{"formula": "RbHf4B2BiSe2", "sg": "P63/mmc", "xc": "r²SCAN+rVV10", "V/N [Å³ per atom]": 20.2}